Computed values

compound & theory & Sc–I internuclear separation for the new bond in the first-listed product [angstrom] & first-product Mayer bond order for the newly created Sc–I bond & net atomic charge of Sc in the first product by Hirshfeld partitioning [e] \\
\hline
gas-phase ligand-exchange reaction ScCl3 + AlI3 → ScCl2I + AlClI2 & ωB97X-D3(BJ) & 2.61 & 1.16 & 0.62 \\